Simulation summary

Calculations on the 14 O atoms (those within 4 Å of the defect) at interstitial H (charge -1; as H on metal; nearest metals Ga at 1.7 Å, Zn at 1.9 Å, Ga at 2.4 Å, Ga at 2.6 Å and Ga at 3.2 Å) in a-InGaZnO4 model prepared by cooling at 3 K/ps with r2SCAN (remark: not checked against measurements; a learned potential made the glass; usually not the lowest form at this charge; without the cell's charged background, about 0.2 eV higher per unit of positive charge) yield a mean initial-state O 1s binding-energy shift (relative to the same atoms without the defect) of -0.20 eV.